Computed values

* ordered Mg0.25Cd0.75O (P-43m, no. 215): HSE06@PBE computed VBM–CBM gap 1.72 eV
* Si2CGe (I-42d, no. 122): PBE0@PBE computed VBM–CBM gap 1.66 eV
* anatase-type tin dioxide: LDA computed VBM–CBM gap 1.35 eV; vs experiment: SnO2 (phase not stated): band gap 3.5 eV (before swift heavy ion irradiation)
* ZnRuPBi (R3m, no. 160), with the lattice vectors of CdRuPBi: PBE computed VBM–CBM gap 0.00 eV